DFT results

PtAl2 (Fm-3m), dissolved Y, rich limits set by the pure elements or spontaneous vacancies, ignoring other compounds | optB86b-vdW on r2SCAN geometries (remark: the same calculation in r2SCAN missed its lab check; may not be converged with the cell's size; this route is in doubt) | Pt-rich equilibrium activation enthalpy of diffusion via V_Al, with its most stable site as the zero of energy: 1.38 eV | activation energy for Al-vacancy-mediated diffusion at equilibrium under Al-rich conditions, referenced to the most stable site: 2.71 eV
amorphous multicomponent oxide with In, Ga and Zn cations in a mole ratio of 5:1:6, O atom (bonded to 2 In and 1 Ga; 3.07 Å from the defect) at an O vacancy (charge 0; the missing O was bonded to 2 In and 2 Zn; nearest metals In at 1.8 Å, In at 1.9 Å, Zn at 2.0 Å, Zn at 2.6 Å and Ga at 3.7 Å) | r²SCAN (remark: not checked against measurements; a learned potential made the glass; with the core hole its sign may differ) | O 1s binding energy shift in the initial-state approximation, relative to the O mean in the pristine film: 0.30 eV | initial-state O 1s core-level binding energy shift relative to the same atom in the defect-free structure: 0.01 eV
β-Si3N4(0001) (clean, reconstructed surface), one impact of a neutral 25 eV N atom, 0 K slab, normal-incidence trajectory whose line lies 1.78 Å from N 0.8 Å under the top and 0.46 Å from Si 1.9 Å under the top, taken at the projectile's force maximum | r2SCAN molecular dynamics (remark: one trajectory, not a mean) | projectile force F_proj: 77.4 eV/Å | projectile–nearest Si distance: 1.16 Å | vertical distance of the projectile below the host's top atom (negative above it): 0.87 Å | projectile's kinetic energy: 5.55 eV
BaZrO3 perovskite (2 Y_Zr + 1 O vacancy per 8 f.u.), minimum-energy configuration among those tried, full stress relaxation, space group 25, pseudocubic axes a ≤ b ≤ c | PBEsol on r2SCAN+rVV10 geometries (remark: this method missed its lab check) | optical relative permittivity parallel to a: 4.79 | b-axis optical permittivity: 4.71 | high-frequency relative permittivity parallel to the c axis: 4.77
gaseous La(OAc)3, name: tris(acetato)lanthanum | B2GP-PLYP-D3(BJ)//ωB97X-D3(BJ) (remark: not checked against measurements) | first adiabatic ionization energy (cation relaxes to a rearranged structure): 9.49 eV
amorphous ZrSiO4, one N2 molecule, at one cell's lowest site, centred 2.44 Å from the nearest atom of the undisturbed glass, closest contact N to O 2.52 Å | r2SCAN on r2SCAN+rVV10 geometries (remark: not checked against measurements; a learned potential made the glass; bonds of the glass change) | energy of solution from the gas phase (negative if energetically favourable): 0.51 eV
wurtzite GaN, In on the Ga site next to Ca on the Ga site (In_Ga–Ca_Ga), charge 0, spin 1/2, about C1 symmetry, nucleus: Ga with 4 N at 1.93 to 1.96 Å, 1.96 Å from the atom with the most spin | r2SCAN on HSE06 geometries (remark: the isotropic part lacks core polarization; in a test radical the isotropic part was over 25% off the all-electron value) | ⁶⁹Ga isotropic hyperfine coupling: -87.9 MHz | anisotropic part (A∥ − a_iso)/2 of the ⁶⁹Ga hyperfine interaction: 2.04 MHz
2H-phase WSe2 (P63/mmc) with 4.17% Os-for-W substitution (dopant concentration 6.7×10²⁰ cm⁻³), bulk vdW solid, neutral dopant array, undoped-host lattice parameters from r2SCAN+rVV10, site point group mm2, SOC off | r2SCAN on r2SCAN+rVV10 geometries (remark: not checked against measurements; other states lie between the host-like edges) | theoretical shift in bandgap energy from the undoped to the doped crystal (host-like band edges): 0.026 eV
amorphous In-Ga-O with In:Ga = 1:1, O atom (bonded to 3 In at 2.02 to 2.09 Å), non-defective cell, melt-quench realization 6 | r²SCAN (remark: such values missed their lab check; a learned potential made the glass) | NQCC C_Q for ¹⁷O: 4.47 MHz | asymmetry parameter of the nuclear quadrupole interaction: 0.58
Os adatom on Ir(100) | r2SCAN+rVV10 | shortest adatom–Ir bond length at the global-minimum site: 2.47 Å | adsorption height at the most stable site, measured from the clean surface's topmost atom: 1.60 Å | net Bader charge at the lowest-energy adsorption site: 0.18 e | Hirshfeld spin moment (absolute value) of the adsorbed atom at its global-minimum adsorption site: 1.47 μ_B
amorphous-phase SnO2, reaction Sn-O + NH3 → Sn-NH2 + H-O of one molecule with one Sn-O bond, at a typical 2.06 Å bond making Sn–O–Sn angles of 119° and 131°, target Sn bonded to 5 O, leaving O to 3 Sn | r2SCAN+rVV10 (remark: a learned potential made the glass; other bonds change too) | ZPE correction to the energy of the reactant complex (relative to the isolated molecule and pristine glass): 0.18 eV | zero-point vibrational energy (ZPVE) correction to the saddle-point energy relative to the free molecule and the gas-free glass: 0.03 eV | zero-point energy correction to the reaction energy (relative to the free gas and the empty glass): 0.14 eV
wurtzite-type AlN with strontium substituted on 25% and zirconium on 25% of the cation sites, no applied stress, one quasirandom Al24Sr12Zr12N48 supercell, single-domain homogeneous reversal by way of the h-BN-type structure | r2SCAN+rVV10 (remark: not checked against measurements) | polarisation switching barrier: 191.0 meV per formula unit | reaction energy of polarization switching, E_final − E_initial, without dopant rearrangement: 0.1 meV per formula unit | half of the polarisation reversal 2P_s along the c-axis: 95.1 μC/cm2
regular Hf atom (as a self-trapping site) near the interface of HfO2/nitrided SiO2 on Si(001), d = 3.3 Å on the amorphous HfO2 side of interface 3 (second SiO2/HfO2 interface), coordinated by 5 O | r²SCAN (remark: one site in one model; shallow levels aren't counted) | q for all E_F within the Si band gap: 0.00 e
[Co(C5H7O2)(OH)(H2O)3]+ in aqueous media, octahedral, singlet, ligand bound by 2 carbonyl O; ligand, in any protonation state: acetylacetonate | ωB97M-V/SMD//B3LYP-D4 with no outer waters | IAO-derived charge on the cobalt atom: 1.45 e | intrinsic atomic orbital charge on the acetylacetonate ligand: -0.38 e | sum of IAO atomic charges over the OH ligand: -0.56 e | mean IAO charge of the aqua ligands: 0.16 e | net atomic charge of the most positive H from IAO population analysis: 0.443 e
the reaction Mo(C6H6)2* + O* → Mo(cyclo[CCHCHCHCHCH])(C6H6)* + OH* on Mo(110) | harmonic transition-state theory on RPBE//rev-vdW-DF2 (remark: an adsorbate's ring lies on the surface, and has nearly left its metal) | common logarithm of the rate constant of the back reaction in s⁻¹ per site, at 300 °C and unit coverages: -11.2
Ga2O3 with an amorphous structure, O atom (bonded to 3 Ga; 3.85 Å from the defect) at interstitial H (charge +1; as a hydroxyl; nearest metals Ga at 2.3 Å, Ga at 2.6 Å, Ga at 2.7 Å, Ga at 2.7 Å and Ga at 2.9 Å) | HSE06 on r2SCAN geometries (remark: such values missed their lab check; a learned potential made the glass) | NQCC C_Q for ¹⁷O: 5.95 MHz